| Formula | Case | Theory | Remark | Lower limit of log10 of the uptake rate on Cu(111) over that on SiO2 (250 °C) | Lower limit of log10 of the uptake rate on Cu(111) over that on SiO2 (350 °C) | Upper limit of log10 of the uptake rate on Cu(111) over that on SiO2 (250 °C) | Upper limit of log10 of the uptake rate on Cu(111) over that on SiO2 (350 °C) |
|---|---|---|---|---|---|---|---|
| Cu(111) (clean) vs. a-SiO2 (4.1 OH nm⁻²) | initial uptake of tetraisopropoxohafnium after the inhibitor acetylacetone (enol) (100 Pa; a layer with a one-molecule gap in each cell wherever it stays), partial pressure of the precursor: 10 Pa | transition-state theory on optB88-vdW//r2SCAN+rVV10 (no better than guessing on published processes) | r2SCAN+rVV10 missed its lab check on sticking probabilities; first steps on ideal surfaces, not a film's selectivity; one patch of a glass that a learned potential made; the limits are for a further step that takes 1 s or no time; the slab has a lower form; this approach missed its lab check on selectivity; uptake on Cu(111) may be too low | -1.0 | -2.1 | 0.0 | -0.1 |